Relaxed structures from a DFT study of interstitial Si at the perfect screw dislocation in Si (Fd-3m)

They can include metastable forms and reference structures, such as a clean host or a free molecule. Learned potentials proposed many of the starting structures, and made any amorphous part.

The defect in the dipole's cell (Si577), relaxed in r2SCAN:
577
Lattice="20.3435 -18.8596 1.9249 19.8426 18.8596 -1.9245 0 0 15.3992" pbc="T T T"
Si 28.89 9.819 -0.956
Si 13.286 8.966 -0.698
Si 26.651 9.093 -0.726
Si 13.281 6.61 -0.628
Si 15.505 9.771 -0.554
Si 24.41 13.015 -0.577
Si 17.763 5.877 -0.458
Si 24.43 5.938 -0.519
Si 19.972 9.042 -0.491
Si 22.193 9.849 -0.533
Si 15.506 12.128 -0.526
Si 22.188 12.207 -0.484
Si 19.98 6.685 -0.446
Si 17.724 12.932 -0.446
Si 22.231 2.77 -0.283
Si 17.791 3.523 -0.314
Si 17.709 15.287 -0.315
Si 19.918 16.105 -0.292
Si 15.738 0.363 -0.024
Si 22.241 0.418 -0.016
Si 39.085 0.389 -0.002
Si 19.861 18.456 -0.048
Si 13.573 -0.453 0.052
Si 26.651 -0.384 0.052
Si 5.598 0.442 0.079
Si 28.763 0.543 0.316
Si 24.64 -3.512 0.404
Si 13.506 -2.812 0.362
Si 5.487 2.785 0.358
Si 34.534 3.475 0.386
Si 26.863 -2.71 0.544
Si 32.316 2.654 0.512
Si 11.321 -3.701 0.645
Si 7.719 3.506 0.609
Si 11.309 -6.02 0.719
Si 7.712 5.88 0.705
Si 29.152 -6.685 0.845
Si 30.014 6.676 0.843
Si 30.022 9.034 0.919
Si 9.056 -6.682 1.043
Si 9.928 9.009 0.975
Si 9.927 6.647 1.053
Si 31.385 -5.96 1.173
Si 31.395 -3.61 1.238
Si 27.755 3.687 1.234
Si 27.762 6.01 1.169
Si 12.168 9.741 1.194
Si 25.538 9.871 1.24
Si 14.411 5.843 1.346
Si 25.542 12.23 1.301
Si 6.764 -2.663 1.378
Si 12.206 2.677 1.353
Si 16.632 6.646 1.442
Si 23.316 6.718 1.414
Si 16.626 9.002 1.39
Si 23.315 9.074 1.378
Si 18.846 9.807 1.434
Si 14.387 12.902 1.391
Si 4.543 -3.482 1.499
Si 33.606 -2.815 1.519
Si 25.569 2.797 1.539
Si 14.426 3.486 1.495
Si 21.099 5.91 1.489
Si 18.838 12.162 1.476
Si 21.056 12.969 1.466
Si 10.288 -0.549 1.604
Si 18.912 2.737 1.647
Si 21.122 3.554 1.626
Si 21.029 15.323 1.607
Si 33.58 -0.463 1.806
Si 23.337 -0.381 1.941
Si 2.204 0.417 1.905
Si 12.407 0.354 1.886
Si 18.972 0.388 1.928
Si 25.504 0.439 1.885
Si 35.774 0.36 1.902
Si 16.772 -0.432 1.968
Si 6.676 -0.339 2.028
Si 19.167 -16.12 2.174
Si 21.375 -15.304 2.199
Si 21.279 -3.54 2.216
Si 16.831 -2.785 2.192
Si 21.351 -12.95 2.332
Si 19.09 -6.7 2.341
Si 14.62 -3.59 2.293
Si 23.49 -2.725 2.265
Si 35.675 2.704 2.255
Si 4.363 3.575 2.285
Si 16.886 -12.218 2.372
Si 23.569 -12.148 2.408
Si 16.877 -9.86 2.423
Si 23.568 -9.791 2.442
Si 19.099 -9.056 2.382
Si 14.633 -5.944 2.422
Si 21.309 -5.894 2.353
Si 14.663 -13.023 2.462
Si 25.793 -6.632 2.517
Si 10.157 -2.772 2.512
Si 31.162 3.496 2.545
Si 12.415 -9.089 2.622
Si 25.788 -8.987 2.58
Si 12.418 -6.741 2.631
Si 28.044 -3.503 2.578
Si 28.031 -5.87 2.704
Si 8.814 2.866 2.657
Si 31.155 5.859 2.691
Si 28.801 0.574 2.797
Si 8.711 0.56 2.933
Si 28.893 9.836 2.898
Si 7.935 -5.862 3.035
Si 11.06 5.846 3.047
Si 32.522 -6.775 3.108
Si 30.283 -2.834 3.14
Si 28.917 2.881 3.073
Si 26.651 6.745 3.141
Si 26.657 9.095 3.137
Si 7.948 -3.494 3.155
Si 11.062 3.48 3.186
Si 13.287 6.625 3.233
Si 13.283 8.984 3.168
Si 24.437 5.94 3.331
Si 15.505 9.777 3.301
Si 22.19 9.842 3.318
Si 15.499 12.133 3.332
Si 24.408 13.004 3.268
Si 34.72 -3.603 3.443
Si 17.756 5.87 3.393
Si 19.974 6.68 3.404
Si 19.969 9.036 3.359
Si 22.187 12.199 3.366
Si 17.717 12.939 3.41
Si 36.931 -2.791 3.55
Si 3.395 -2.717 3.484
Si 15.564 2.698 3.479
Si 17.78 3.514 3.534
Si 24.455 3.584 3.459
Si 17.689 15.295 3.544
Si 22.245 2.772 3.569
Si 19.902 16.107 3.567
Si 3.242 -0.377 3.823
Si 36.906 -0.437 3.788
Si 26.787 -0.334 3.751
Si 15.603 0.357 3.841
Si 32.572 0.367 3.797
Si 39.103 0.384 3.838
Si 19.833 18.457 3.839
Si 30.475 -0.601 3.91
Si 13.379 -0.459 3.937
Si 20.105 -0.401 3.873
Si 5.407 0.436 3.901
Si 22.295 0.423 3.85
Si 22.497 -16.093 4.1
Si 18.044 -15.341 4.134
Si 17.954 -3.569 4.131
Si 20.165 -2.754 4.112
Si 24.646 -3.486 4.246
Si 13.492 -2.803 4.212
Si 5.473 2.794 4.211
Si 34.538 3.491 4.24
Si 18.014 -12.985 4.274
Si 24.689 -12.932 4.336
Si 20.233 -12.177 4.267
Si 20.225 -9.82 4.309
Si 15.759 -6.725 4.334
Si 22.443 -6.657 4.302
Si 17.977 -5.923 4.26
Si 13.544 -12.237 4.432
Si 15.761 -9.081 4.364
Si 22.447 -9.016 4.352
Si 24.666 -5.85 4.399
Si 26.868 -2.667 4.363
Si 32.321 2.684 4.361
Si 26.912 -12.152 4.508
Si 13.542 -9.884 4.5
Si 26.912 -9.798 4.522
Si 11.26 -3.524 4.46
Si 7.658 3.684 4.496
Si 11.268 -5.898 4.555
Si 7.67 6.002 4.571
Si 29.147 -6.689 4.697
Si 30.021 6.669 4.68
Si 29.141 -9.047 4.768
Si 9.928 9.024 4.825
Si 30.022 9.028 4.762
Si 9.052 -6.662 4.901
Si 9.922 6.665 4.898
Si 31.403 -6.033 5.006
Si 27.792 5.937 5.014
Si 31.408 -3.715 5.063
Si 27.795 3.584 5.075
Si 12.16 9.768 5.064
Si 25.532 9.874 5.091
Si 6.774 -2.695 5.2
Si 12.215 2.647 5.231
Si 14.41 5.829 5.198
Si 16.627 8.999 5.241
Si 23.313 9.069 5.228
Si 25.532 12.228 5.156
Si 14.377 12.913 5.25
Si 4.552 -3.5 5.34
Si 21.098 5.908 5.337
Si 16.631 6.64 5.294
Si 23.316 6.712 5.263
Si 18.849 9.806 5.284
Si 18.843 12.163 5.323
Si 21.063 12.973 5.314
Si 33.592 -2.82 5.363
Si 25.587 2.801 5.385
Si 14.434 3.467 5.352
Si 8.692 0.531 5.454
Si 18.91 2.737 5.491
Si 21.12 3.553 5.471
Si 21.04 15.329 5.451
Si 33.675 -0.459 5.666
Si 6.573 -0.371 5.734
Si 18.976 0.386 5.746
Si 25.696 0.457 5.685
Si 16.785 -0.434 5.766
Si 23.47 -0.366 5.782
Si 2.197 0.414 5.811
Si 35.837 0.357 5.759
Si 12.301 0.323 5.882
Si 19.17 -16.125 6.024
Si 21.38 -15.313 6.047
Si 16.829 -2.784 6.032
Si 14.618 -3.593 6.138
Si 21.297 -3.527 6.067
Si 23.514 -2.712 6.118
Si 35.676 2.697 6.102
Si 4.358 3.573 6.141
Si 21.356 -12.957 6.181
Si 16.89 -12.209 6.223
Si 19.104 -9.048 6.235
Si 19.099 -6.691 6.195
Si 21.32 -5.884 6.206
Si 14.669 -13.011 6.319
Si 23.574 -12.155 6.259
Si 16.883 -9.851 6.275
Si 23.567 -9.798 6.292
Si 14.635 -5.946 6.262
Si 30.409 -0.611 6.311
Si 12.411 -9.083 6.443
Si 25.794 -9.017 6.424
Si 12.411 -6.727 6.432
Si 25.789 -6.655 6.362
Si 28.008 -3.504 6.399
Si 8.823 2.753 6.363
Si 31.157 3.51 6.4
Si 10.166 -2.883 6.506
Si 31.147 5.872 6.543
Si 28.012 -5.871 6.552
Si 28.891 9.817 6.745
Si 10.267 -0.578 6.785
Si 7.919 -5.861 6.895
Si 30.242 -2.864 6.89
Si 11.043 5.844 6.888
Si 32.503 -6.739 6.994
Si 7.918 -3.496 7.034
Si 28.925 2.871 6.987
Si 11.031 3.477 7.008
Si 26.655 6.726 6.967
Si 13.284 8.965 7.01
Si 26.657 9.076 6.972
Si 13.28 6.609 7.076
Si 15.503 9.773 7.148
Si 24.413 13.012 7.126
Si 17.765 5.876 7.243
Si 24.439 5.928 7.176
Si 19.974 9.04 7.209
Si 22.195 9.846 7.168
Si 15.502 12.132 7.177
Si 22.191 12.204 7.217
Si 34.689 -3.592 7.303
Si 3.414 -2.717 7.325
Si 15.584 2.703 7.337
Si 24.455 3.573 7.308
Si 19.982 6.684 7.254
Si 17.721 12.934 7.255
Si 36.904 -2.785 7.413
Si 22.243 2.768 7.411
Si 17.793 3.522 7.386
Si 17.698 15.29 7.383
Si 19.91 16.106 7.407
Si 32.342 0.307 7.495
Si 28.867 0.592 7.469
Si 3.374 -0.375 7.682
Si 20.094 -0.402 7.701
Si 26.717 -0.373 7.736
Si 36.851 -0.436 7.689
Si 15.737 0.362 7.677
Si 22.304 0.416 7.661
Si 39.047 0.383 7.714
Si 19.848 18.457 7.654
Si 13.572 -0.454 7.752
Si 5.599 0.442 7.782
Si 22.489 -16.092 7.962
Si 18.042 -15.34 7.982
Si 17.95 -3.563 7.977
Si 20.163 -2.753 7.957
Si 18.014 -12.986 8.123
Si 20.232 -12.179 8.113
Si 17.971 -5.919 8.109
Si 24.65 -3.502 8.099
Si 13.506 -2.812 8.062
Si 5.487 2.786 8.059
Si 34.51 3.459 8.079
Si 24.69 -12.932 8.196
Si 20.225 -9.824 8.158
Si 15.757 -9.077 8.215
Si 22.446 -9.019 8.201
Si 15.751 -6.721 8.185
Si 22.443 -6.662 8.154
Si 24.667 -5.863 8.249
Si 26.881 -2.701 8.245
Si 32.286 2.629 8.189
Si 13.535 -12.219 8.282
Si 13.53 -9.857 8.347
Si 11.321 -3.702 8.345
Si 7.719 3.508 8.309
Si 26.904 -12.132 8.407
Si 26.907 -9.782 8.399
Si 11.308 -6.021 8.419
Si 7.712 5.882 8.405
Si 30.017 6.666 8.542
Si 29.141 -9.037 8.621
Si 29.137 -6.675 8.55
Si 30.022 9.026 8.62
Si 9.056 -6.684 8.744
Si 9.926 9.014 8.671
Si 9.926 6.651 8.752
Si 31.358 -5.916 8.869
Si 31.322 -3.549 8.949
Si 27.758 3.646 8.936
Si 27.771 5.978 8.871
Si 12.16 9.762 8.89
Si 25.544 9.856 8.94
Si 14.412 5.841 9.045
Si 25.545 12.219 9.001
Si 6.766 -2.664 9.078
Si 12.206 2.676 9.052
Si 16.633 6.645 9.141
Si 23.323 6.709 9.111
Si 16.627 9.002 9.088
Si 23.318 9.066 9.076
Si 18.847 9.806 9.132
Si 14.377 12.916 9.087
Si 4.547 -3.485 9.199
Si 33.55 -2.812 9.231
Si 25.569 2.791 9.243
Si 14.427 3.484 9.194
Si 21.104 5.905 9.187
Si 18.84 12.162 9.172
Si 21.058 12.969 9.163
Si 10.288 -0.55 9.305
Si 18.918 2.735 9.344
Si 21.129 3.548 9.322
Si 21.031 15.323 9.301
Si 29.213 -0.69 9.366
Si 33.388 -0.466 9.497
Si 23.386 -0.377 9.634
Si 35.642 0.349 9.608
Si 2.196 0.417 9.605
Si 12.407 0.353 9.586
Si 18.989 0.384 9.613
Si 25.571 0.441 9.598
Si 16.783 -0.433 9.659
Si 6.681 -0.339 9.727
Si 19.154 -16.124 9.879
Si 21.366 -15.308 9.901
Si 21.287 -3.537 9.916
Si 16.835 -2.786 9.889
Si 21.347 -12.952 10.033
Si 19.091 -6.701 10.041
Si 14.622 -3.59 9.992
Si 23.501 -2.725 9.964
Si 35.639 2.695 9.957
Si 4.362 3.575 9.984
Si 16.877 -12.225 10.071
Si 23.566 -12.149 10.109
Si 16.874 -9.865 10.123
Si 23.567 -9.791 10.143
Si 19.097 -9.059 10.082
Si 14.633 -5.945 10.121
Si 21.31 -5.894 10.053
Si 14.651 -13.033 10.159
Si 25.793 -6.628 10.221
Si 10.156 -2.774 10.213
Si 12.414 -9.092 10.321
Si 25.787 -8.984 10.281
Si 12.418 -6.743 10.33
Si 28.036 -3.49 10.27
Si 31.154 3.464 10.253
Si 28.029 -5.864 10.425
Si 8.816 2.867 10.356
Si 31.144 5.834 10.394
Si 8.714 0.561 10.632
Si 28.893 9.827 10.599
Si 7.936 -5.866 10.736
Si 11.061 5.847 10.744
Si 32.506 -6.746 10.799
Si 30.203 -2.6 10.817
Si 28.9 2.9 10.818
Si 26.662 9.074 10.839
Si 7.948 -3.497 10.855
Si 11.063 3.481 10.884
Si 13.286 6.629 10.928
Si 26.661 6.716 10.85
Si 13.281 8.989 10.858
Si 24.439 5.932 11.033
Si 15.505 9.781 10.996
Si 22.192 9.84 11.014
Si 15.5 12.138 11.022
Si 24.409 13.002 10.964
Si 34.708 -3.586 11.141
Si 17.757 5.868 11.089
Si 19.977 6.677 11.1
Si 19.971 9.034 11.056
Si 22.188 12.197 11.062
Si 17.719 12.94 11.102
Si 36.921 -2.785 11.246
Si 3.397 -2.717 11.18
Si 28.662 0.632 11.16
Si 15.566 2.696 11.177
Si 17.782 3.512 11.23
Si 24.454 3.576 11.167
Si 17.699 15.296 11.232
Si 22.243 2.767 11.27
Si 19.909 16.108 11.258
Si 3.246 -0.377 11.516
Si 36.855 -0.432 11.472
Si 15.608 0.354 11.534
Si 22.298 0.416 11.537
Si 39.069 0.384 11.527
Si 19.837 18.459 11.516
Si 13.383 -0.461 11.633
Si 20.107 -0.404 11.562
Si 26.624 -0.369 11.604
Si 5.411 0.437 11.596
Si 32.448 0.364 11.586
Si 22.495 -16.093 11.799
Si 18.019 -15.353 11.834
Si 17.953 -3.572 11.829
Si 20.164 -2.756 11.81
Si 13.492 -2.805 11.91
Si 5.476 2.795 11.908
Si 34.519 3.488 11.948
Si 18.001 -12.995 11.974
Si 24.69 -12.931 12.036
Si 20.223 -12.185 11.966
Si 20.218 -9.828 12.009
Si 15.755 -6.73 12.033
Si 22.434 -6.666 12.004
Si 17.974 -5.927 11.959
Si 24.634 -3.503 11.956
Si 13.533 -12.25 12.133
Si 15.755 -9.088 12.064
Si 22.44 -9.024 12.053
Si 24.656 -5.862 12.104
Si 26.857 -2.701 12.085
Si 32.298 2.685 12.095
Si 26.913 -12.149 12.208
Si 13.536 -9.895 12.2
Si 26.916 -9.793 12.221
Si 11.26 -3.527 12.159
Si 30.365 -0.491 12.185
Si 7.66 3.685 12.195
Si 11.267 -5.902 12.255
Si 7.673 6.003 12.27
Si 29.159 -6.686 12.399
Si 30.013 6.649 12.39
Si 29.148 -9.044 12.47
Si 9.934 9.021 12.522
Si 30.019 9.014 12.464
Si 9.052 -6.668 12.602
Si 9.926 6.664 12.597
Si 31.399 -5.977 12.692
Si 31.417 -3.637 12.718
Si 27.789 3.561 12.844
Si 27.784 5.921 12.751
Si 12.164 9.776 12.752
Si 25.531 9.874 12.786
Si 6.774 -2.695 12.898
Si 12.216 2.647 12.929
Si 14.411 5.829 12.893
Si 16.627 8.999 12.935
Si 23.312 9.069 12.926
Si 25.531 12.228 12.852
Si 14.387 12.914 12.943
Si 4.552 -3.501 13.036
Si 14.435 3.467 13.048
Si 21.097 5.907 13.036
Si 16.632 6.64 12.99
Si 23.314 6.713 12.961
Si 18.849 9.806 12.98
Si 18.844 12.164 13.018
Si 21.063 12.973 13.011
Si 33.607 -2.802 13.078
Si 25.567 2.788 13.103
Si 21.041 15.33 13.147
Si 8.694 0.531 13.153
Si 18.907 2.736 13.19
Si 21.117 3.552 13.171
Si 6.574 -0.371 13.431
Si 33.666 -0.444 13.39
Si 18.972 0.384 13.437
Si 16.782 -0.436 13.461
Si 23.379 -0.379 13.515
Si 2.2 0.416 13.497
Si 25.564 0.446 13.488
Si 35.833 0.365 13.466
Si 12.304 0.322 13.579
Si 19.161 -16.126 13.72
Si 21.374 -15.316 13.744
Si 16.827 -2.786 13.73
Si 14.616 -3.596 13.837
Si 21.283 -3.537 13.771
Si 23.496 -2.723 13.825
Si 35.679 2.704 13.802
Si 4.359 3.573 13.838
Si 21.352 -12.96 13.879
Si 16.882 -12.213 13.924
Si 19.098 -9.054 13.934
Si 19.09 -6.698 13.895
Si 21.309 -5.892 13.906
Si 14.661 -13.016 14.023
Si 23.572 -12.157 13.958
Si 16.877 -9.857 13.975
Si 23.566 -9.802 13.991
Si 14.632 -5.95 13.961
Si 12.407 -9.091 14.143
Si 25.794 -9.021 14.125
Si 12.409 -6.734 14.132
Si 25.789 -6.66 14.064
Si 28.019 -3.521 14.119
Si 8.824 2.754 14.062
Si 31.122 3.476 14.133
Si 10.165 -2.883 14.205
Si 28.017 -5.883 14.254
Si 31.134 5.847 14.254
Si 10.269 -0.578 14.482
Si 7.918 -5.861 14.593
Si 30.282 -2.941 14.631
Si 30.426 -0.628 14.588
Si 11.044 5.843 14.587
Si 32.509 -6.729 14.671
Si 7.917 -3.496 14.733
Si 11.032 3.476 14.707
Si 26.64 6.75 14.672
Si 28.911 2.754 14.759
Si 34.728 -3.591 14.993
Si 3.415 -2.717 15.022
Si 15.582 2.704 15.036
Si 24.442 3.583 15.015
Si 36.936 -2.785 15.106
Si 32.463 0.324 15.316
Si 3.373 -0.374 15.374
Si 20.051 -0.405 15.412
Si 36.906 -0.435 15.364
Si 22.491 -16.091 15.657
Si 18.045 -15.337 15.681
Si 17.941 -3.568 15.678
Si 20.151 -2.756 15.659
Si 18.015 -12.984 15.822
Si 20.233 -12.18 15.812
Si 17.964 -5.924 15.809
Si 24.691 -12.932 15.894
Si 20.224 -9.825 15.857
Si 15.751 -9.084 15.915
Si 22.444 -9.022 15.9
Si 15.745 -6.727 15.885
Si 22.437 -6.667 15.853
Si 24.66 -5.869 15.946
Si 13.524 -12.232 15.987
Si 13.523 -9.867 16.048
Si 26.906 -12.134 16.106
Si 26.91 -9.785 16.099
Si 29.147 -9.046 16.32
